An Ag interstitial in quartz (silicon dioxide) (No. 154) (charge +2, spin 1/2, about C2 symmetry, nucleus: Si with 4 O at 1.58 to 1.69 Å, 2.89 Å from the atom with the most spin, mean of 2 alike) was studied in r²SCAN on HSE06 geometries (remark: the isotropic part lacks core polarization), where its ²⁹Si isotropic hyperfine coupling constant equals 6.49 MHz and its anisotropic ²⁹Si hyperfine constant b (A∥ = a + 2b) equals 0.38 MHz.